## 4H-SiC, Si_C–Mg_Si center, 4H polytype, charge -1, spin 1/2, on the quasi-cubic site of C and the quasi-cubic site of Si, about C3v symmetry, nucleus: Si with 4 C at 1.90 to 1.91 Å, 3.26 Å from the atom with the most spin
DD-PBE0 on HSE06 geometries results
remark: the isotropic part lacks core polarization
²⁹Si a_iso: -24.6 MHz
A_dip(²⁹Si) (A∥ = A_iso + 2A_dip): -0.25 MHz